Calculated properties

Compound, Symmetry, System, Method, Energy of substitution [eV]
Nb2Cr3Al, R-3m, "Sn substituting for Al, 1 in 4", HSE06, 1.1
SnSb3, R-3m, "Pb substituting for Sb, 1 in 24", MACE-MPA-0 (machine-learned potential), 0.2
NiTa2O6, P42/mnm, "Co substituting for Ni, 1 in 4", PBEsol, 0.0
Ni3ZnC, Pm-3m, "magnesium substituting for zinc, 1/8 substitution", PET-OMAD-S (machine-learned potential), -0.5